Computed values

Crystal & Case & Method & Result \\
\hline
gas-phase ligand exchange Ru(Me-amd)2(CO)2 + Al(CH3)3 → Ru(Me-amd)(CH3)(CO)2 + Al(Me-amd)(CH3)2 & Me-amd: N,N'-dimethylacetamidinate & ωB97X-D3(BJ) & Al-N distance (new bond in the second product) 1.94 Å; Al-N Mayer bond order (new bond in the second product) 1.28; Hirshfeld charge on the Al in the second product 0.49 e \\
the first transition state in the aqueous cleavage of the Al-N bond of Al(OH)2(H2O)-NHAl(OH)2(H2O) (a cluster model of AlN) by HCl & 3 further explicit waters, etchant at 1 mol/L, its parts already together, a path on which the metal first binds the new group; at this point: Al-Cl forms & B3LYP-D4/C-PCM & Al-N distance (bond to the leaving group) 1.930 Å; magnitude of the imaginary frequency 61 cm-1; Al-Cl distance (forming bond) 2.895 Å; angle between the forming bond and the bond to the leaving group 170 degrees \\
gaseous Al(N(CH3)2)2Cp & - & PBE0-D3(BJ) & Al-N distance (centre to ligand) 1.798 Å; shortest Al-C distance (centre to ligand) 2.183 Å; longest Al-C distance (centre to ligand) 2.40 Å; intrinsic atomic orbital charge on the central Al 1.22 e; Bader charge on the central Al 2.44 e \\
reactant complex of the gas-phase ligand exchange Nb(N(CH3)2)5 + AlH3 → NbH(N(CH3)2)4 + AlH2(N(CH3)2) & spin singlet & ωB97X-D3(BJ) & Al-N distance (bond that the reaction forms) 1.98 Å; Al-N Mayer bond order (bond that the reaction forms) 0.58 \\
an intermediate of the gas-phase ligand exchange Al(N(CH3)2)3 + AlH3 → AlH(N(CH3)2)2 + AlH2(N(CH3)2) & singlet, with both the old and the new bonds & ωB97X-D3(BJ) & Al-N distance (bond that the reaction forms) 1.94 Å; Al-N Mayer bond order (bond that the reaction forms) 0.65 \\
reactant complex of the gas-phase protolysis Al(N(CH3)2)3 + HCOOH → Al(N(CH3)2)2(HCOO) + HN(CH3)2 & spin singlet & ωB97X-D3(BJ) & Al-N distance (bond that the reaction breaks) 1.80 Å; Al-N Mayer bond order (bond that the reaction breaks) 1.07; H-O distance (bond that the reaction breaks) 0.97 Å; H-O Mayer bond order (bond that the reaction breaks) 0.90; Al-O distance (bond that the reaction forms) 2.15 Å; Al-O Mayer bond order (bond that the reaction forms) 0.34 \\
gaseous Al(hmds)3 & hmds: bis(trimethylsilyl)amido & PBE0-D3(BJ) & Al-N distance (centre to ligand) 1.808 Å; intrinsic atomic orbital charge on the central Al 1.19 e; Bader charge on the central Al 2.45 e \\
an intermediate of the gas-phase ligand exchange Al(N(CH3)2)3 + Al(CH3)3 → Al(N(CH3)2)2(CH3) + Al(N(CH3)2)(CH3)2 & singlet, with both the old and the new bonds & ωB97X-D3(BJ) & Al-N distance (bond that the reaction breaks) 1.95 Å; Al-N Mayer bond order (bond that the reaction breaks) 0.64; Al-C distance (bond that the reaction breaks) 2.15 Å; Al-C Mayer bond order (bond that the reaction breaks) 0.55; Al-C distance (bond that the reaction forms) 2.11 Å; Al-C Mayer bond order (bond that the reaction forms) 0.72 \\